DFT results

Formula	Space group	System	Method	Remark	Result
ordered Mg0.2Hg0.6Zn0.2Te	R3m	(11-20) surface plane, 9.1 Å film	r2SCAN meta-GGA	-	surface energy per unit area 0.19 J/m²
Ag3Rb2CsAsP	R3m	-	DFT (PBEsol)	doubtful	mean high-frequency relative permittivity 7.587; isotropically averaged refractive index n(λ → ∞) 2.754
CuHf6Te2	-	(10-10) thin film, about 13 Å thick (on the ordered crystal's own axes), with Sn for the outermost Hf	r2SCAN meta-GGA	-	DOS within ~0.2 eV of E_F 0.572 states/eV per atom
Mg4PdAu2	-	(0001) film, about 15 Å thick (on the ordered crystal's own axes), with Ag for the outermost Mg	r2SCAN meta-GGA	-	vacuum work function 3.90 eV
NiVGe	Pnma	(001) surface plane, 3.5 Å film	LDA (VWN)	-	DOS within ~0.2 eV of E_F 1.106 states/eV per atom
PuPd2	Fd-3m	-	DFT (PBEsol)	-	volumetric mass density 13.97 g/cm3; mean NN distance 2.832 Å; lattice constant a 7.574 Å; average distance between Pd and its 6 nearest neighbours 2.678 Å
FeRuP4	P2/m	-	PBEsol+DMFT	-	max. long-lived d moment (PM state) 0.135 μ_B; maximum equal-time d-shell moment 1.577 μ_B
Ca2CoC2N2	Ibam	Ga substituting for Co, 1 in 4	DFT (PBEsol)	-	energy of substitution 2.81 eV
TaMoN	P4/nmm	-	r2SCAN-L	-	DOS within ~0.4 eV of E_F 0.287 states/eV per atom
AgAu4Ba2Si3	P-4m2	neutral V_{Ba}, 30-atom cell	HSE03	-	DOS within ~0.4 eV of E_F 0.376 states/eV per atom
Pd3NiCo4Fe2	P1	-	EAM (force field)	-	transverse acoustic velocity v_T in polycrystalline form 2.268 km/s; Debye temperature (elastic) 328.1 K
AgScSe2	P212121	(100) surface plane, 9.9 Å film	HISS+SOC	-	calculated band gap E_g 2.24 eV
trivanadium tetrasulfide	C2/m	(110) surface plane, 12.2 Å film	PET-OMat-S (machine-learned potential)	not the ground state	surface energy per unit area 0.86 J/m²
Cu2In	Cmcm	(001) surface, 4.3 Å film	r2SCAN+D4	-	surface energy per unit area 1.17 J/m²
iron digermanide	I4/mcm	Re_{Ge}, 1 in 16	optB86b-vdW	doubtful: it includes the strain energy of another functional's geometry	energy of substitution 1.72 eV
hexagonal Sb2Te	-	Ga_{Sb} (site 2 of 3), 1 in 24	BEEF-vdW	-	DOS within ~0.4 eV of E_F 0.233 states/eV per atom
Cu2AgAu4	Pbam	neutral Au_{Ag}, 28-atom cell, from the pure elements	MACE-MPA-0 (machine-learned potential)	-	energy of formation 0.00 eV
Mn2Ni3Ge	R-3m	Al substituting for Ge, 1 in 4	HISS	-	DOS within ~0.4 eV of E_F 0.296 states/eV per atom; spin polarisation in the vicinity of the Fermi level -20.49 %; net μ_spin per cell 40.27 μ_B; maximum spin magnetic moment on a single atom 4.450 μ_B
ordered Ge0.5Sn0.5Se0.375S0.125Te0.5	Pm	-	DFT (PBEsol)	-	atomic volume 26.0 Å3/atom
AuPd5	P4/mmm	-	HSE03	-	calculated band gap E_g 0.00 eV
Ti2CoS4	C2/m	-	r2SCAN meta-GGA	-	formation energy from the elements -1.31 eV atom⁻¹
VSrO3	P21/m	(010) surface plane, 4.0 Å film	DFT-LDA	-	maximum spin magnetic moment on a single atom 0.934 μ_B
Ir5Ru9	P3m1	-	DFT-LDA	-	DOS within ~0.4 eV of E_F 0.885 states/eV per atom
Na2SrSe2	P-3m1	-	DFT (PBEsol)	-	atomic volume 27.2 Å3/atom